Calculated properties

Compound, Symmetry, Theory, Calculated band gap [eV]
cubic CsRuBr6, "F-43m, cubic", HSE06 hybrid DFT, 0.95
rhombohedral Sc2Ni17, "R-3m, rhombohedral", r2SCAN meta-GGA, 0.00
tetragonal Rb2KNpF8, "I-4m2, tetragonal", HSE06 hybrid DFT, 3.38
orthorhombic Pt2ZrSi, "Cmcm, orthorhombic", r2SCAN meta-GGA, 0.00
triclinic RbTiI3, "P1, triclinic", HSE06 hybrid DFT, 2.46
trigonal Sr3Al2TiO9, "P-3m1, trigonal", r2SCAN meta-GGA, 0.00
Be2Si2As3P, C2, GW (G0W0@r²SCAN), 1.88
triclinic GaC3H7S2, "P-1, triclinic", HSE06 hybrid DFT, 4.57